Simulation summary

cubic Nb (Im-3m, #229), N–vacancy complex, equilibrium vacancies, 1 bar NH3 + 1 bar H2, compound formation excluded / RPBE on rescaled r2SCAN geometries (remark: not checked against measurements) / log10 of the solubility in N atoms per host atom (100 °C) -8.3 / log10 of the solubility in N atoms per host atom (400 °C) -3.4
cubic Al (Fm-3m, #225), N–vacancy complex, equilibrium vacancies, 1 bar NH3 + 1 bar H2, compound formation excluded / PBEsol on rescaled r2SCAN geometries (remark: not checked against measurements; a site further from the vacancy may bind it more) / log10 of the solubility in N atoms per host atom (100 °C) -8.5 / log10 of the solubility in N atoms per host atom (400 °C) -3.6
IrAl (Pm-3m), interstitial N, under 1 bar of N2, if no compound forms / PBEsol on rescaled r2SCAN geometries (remark: not checked against measurements; the real crystal is probably full of vacancies, unlike this ideal one) / log10 of the solubility in N atoms per host atom (100 °C) -43.6 / log10 of the solubility in N atoms per host atom (400 °C) -25.8 / log10 of the solubility in N atoms per host atom (800 °C) -17.5